Calculations on a neutral Ca-site vacancy in orthorhombic PdCaO3 [Cmcm, #63] (30-atom cell, from the pure elements) with PBEsol yield a defect formation enthalpy ΔHf of 7.91 eV.
Calculations on tetragonal Cu2CoSc3 [P4/mmm, #123] with MS-B86bl yield an average DOS within approximately ±0.2 eV of the Fermi level of 0.626 states/eV per atom, a spin polarization P close to the Fermi level of 10.80 % and a maximum site-projected spin moment of 1.132 μB.